Computed values

We ran RPBE//r²SCAN+rVV10 on the reaction Hf(CH3)2* + F* + Al(CH3)3(g) → Hf(CH3)3* + AlF(CH3)2(g) at the added Hf atom (originally bonded to 6 F) on HfF4(100) with one added HfF4 unit (1.52 nm² cell) (remark: not checked against measurements) and found that its ligand-uptake reaction energy is -0.77 eV.

We ran rev-vdW-DF2//r²SCAN+rVV10 on the reaction Hf* + CH3CN(g) → Hf(CH3CN)* at a top Hf atom (originally bonded to 6 F) on HfF4(100) (1.52 nm² cell) (remark: not checked against measurements) and found that its ligand-uptake reaction energy is -1.49 eV.

When the reaction Ni(NH3)* + NH3(g) → Ni(NH3)2* at a top Ni atom (originally bonded to 5 Cl) on NiCl2(10-14) facet (lateral cell area of 1.44 nm²) is calculated with rev-vdW-DF2//r²SCAN+rVV10 (remark: not checked against measurements), the ligand-uptake reaction energy is -0.66 eV.

When the reaction ScI* + F* + HI(g) → ScI2* + HF(g) at a top Sc atom (originally bonded to 6 F) on ScF3(100) surface at a six-coordinate site (lateral cell area of 1.62 nm²) is calculated with RPBE//r²SCAN+rVV10 (remark: not checked against measurements), the ligand-uptake reaction energy is 0.28 eV.

When the reaction Ga* + NH3(g) → Ga(NH3)* at a top Ga atom (originally bonded to 5 F) on GaF3(01-12) at its fivefold site (2.01 nm² cell) is calculated with HSE06-D3(BJ)//r²SCAN+rVV10 (remark: not checked against measurements), the ligand-uptake reaction energy is -2.41 eV.

When the reaction Zn* + F* + SiI4(g) → ZnI* + SiFI3(g) at a top Zn atom (originally bonded to 4 F and 1 O) on fluorinated wurtzite ZnO (10-10) surface with an F coverage of 11.9 nm⁻² (lateral cell area of 1.34 nm²) is calculated with RPBE//r²SCAN+rVV10 (remark: not checked against measurements; the surface is metastable, as it has a lower form), the ligand-uptake reaction energy is -1.01 eV.

We ran RPBE//r²SCAN+rVV10 on the reaction Al(hfac)2* + F* + Hhfac(g) → Al(hfac)3* + HF(g) at a top Al atom (originally bonded to 5 F) on (11-20) facet of α-AlF3 (lateral cell area of 1.39 nm²) (remark: not checked against measurements; a state may be metastable) and found that its ligand-uptake reaction energy is 3.22 eV.

We ran RPBE//r²SCAN+rVV10 on the reaction Sn* + F* + Hacac(g) → Sn(acac)* + HF(g) at a top Sn atom (originally bonded to 6 F) on SnF4(001) facet (lateral cell area of 1.65 nm²) (remark: not checked against measurements) and found that its ligand-uptake reaction energy is 0.18 eV.

When the reaction Ag* + Cl* + HNMe2(g) → Ag(NMe2)* + HCl(g) at a top Ag atom (originally bonded to 4 Cl) on AgCl(100) (1.81 nm² cell) is calculated with rev-vdW-DF2//r²SCAN+rVV10 (remark: not checked against measurements; includes a rearrangement of the surface; the whole slab distorted, so it may not be the real surface), the ligand-uptake reaction energy is 1.14 eV.

We ran rev-vdW-DF2//r²SCAN+rVV10 on the reaction Y* + F* + HCOOH(g) → Y(HCOO)* + HF(g) at a top Y atom (originally bonded to 8 F) on YF3(010) facet (lateral cell area of 1.66 nm²) (remark: not checked against measurements) and found that its ligand-uptake reaction energy is -0.03 eV.

We ran rev-vdW-DF2//r²SCAN+rVV10 on the reaction In* + CH3SH(g) → In(SCH3)* + H* (on O) at a top In atom (originally bonded to 5 O) on clean In2O3(111) surface of the bixbyite phase (lateral cell area of 1.78 nm²) (remark: not checked against measurements; a state may be metastable) and found that its ligand-uptake reaction energy is -0.86 eV.

We ran r²SCAN+rVV10 on the reaction La* + F* + CH3COOH(g) → La(CH3COO)* + HF(g) at a top La atom (originally bonded to 9 F) on LaF3(0001) facet (lateral cell area of 1.33 nm²) (remark: not checked against measurements) and found that its ligand-uptake reaction energy is -0.04 eV.

We ran ωB97M-V//r²SCAN+rVV10 on the reaction SnH2* + F* + H2(g) → SnH3* + HF(g) at a top Sn atom (originally bonded to 5 O and 1 F) on fluorinated (110) surface of rutile SnO2 bearing 9.3 F atoms per nm² (lateral cell area of 1.29 nm²) (remark: not checked against measurements; a state may be metastable; sensitive to the slab's thickness) and found that its ligand-uptake reaction energy is 2.02 eV.

When the reaction Ti(acac)* + Hacac(g) → Ti(acac)2* + H* (on O) at a top Ti atom (originally bonded to 5 O) on bare rutile TiO2(110) (1.15 nm² cell) is calculated with r²SCAN+rVV10 (remark: not checked against measurements; a state may be metastable; crowded by its periodic images; sensitive to the slab's thickness), the ligand-uptake reaction energy is -0.34 eV.

We ran HSE06-D3(BJ)//r²SCAN+rVV10 on the reaction Hf* + CH3CN(g) → Hf(CH3CN)* at a top Hf atom (originally bonded to 4 O and 3 Cl) on HfO2(-111) (monoclinic, chlorinated surface, 9.2 Cl/nm²) (lateral cell area of 1.31 nm²) (remark: not checked against measurements; includes the strain of a crowded layer; may include a rearrangement of the surface) and found that its ligand-uptake reaction energy is -1.14 eV.

We ran HSE06-D3(BJ)//r²SCAN+rVV10 on the reaction Ga* + F* + HCOOH(g) → Ga(HCOO)* + HF(g) at a top Ga atom (originally bonded to 3 F and 2 O) on F-terminated β-Ga2O3(010) (11.6 F/nm²) (lateral cell area of 1.37 nm²) (remark: not checked against measurements; the surface is metastable, as it has a lower form) and found that its ligand-uptake reaction energy is -1.03 eV.